Hf5Te4 (space group I4/m), Ca substituting for Hf (13-fold site), 1 in 15; r²SCAN+rVV10 (remark: doubtful: it includes the strain energy of another functional's geometry); substitution energy: 0.0 eV
KAg2PSe4 (space group I-42m, tetragonal); DFT-PBEsol (remark: doubtful: the gap is so narrow that the bands may be inverted); hole effective mass (harmonic mean over directions): 0.455 m0
IrCo3Ni2 (space group P3m1, trigonal), (11-20)-oriented surface, 7.7 Å film; DFT-PBEsol; DOS near EF (about ±0.2 eV): 1.365 states/eV per atom; degree of spin polarisation around EF: -56.11 %; largest atomic spin magnetic moment: 1.966 μB
KNaCu2S2 (space group Imm2, orthorhombic); DFT-r2SCAN; me*: 0.19 m0
Ba5Bi3 (space group P6_3/mcm, hexagonal), lanthanum atom occupying a barium lattice site (LaBa) (14-fold site), 1 in 20; AM05; DOS near EF (about ±0.4 eV): 0.592 states/eV per atom
CsYSnCl6 (space group P312, trigonal), selenium atom occupying a chlorine lattice site (SeCl), 2.78% Se; DFT-PBEsol; net spin magnetisation per cell: 1 μB; largest atomic spin magnetic moment: 0.232 μB
Au5Ag2 (space group C2/c), (001) surface, 11.2 Å film; DFT-HSE06; vacuum work function: 4.6 eV
Zr4CN2O (space group Cmmm); DFT-HSE06; V/N: 12 Å³/atom